When A15 V3Ge (gap: HSE06, wavelength: 193, period: 100, width: 30, height: 150) is calculated with Meep, on r2SCAN, the wire-grid extinction ratio at 193 nm is 22.3 dB and the wire-grid transmittance at 193 nm is 30 %.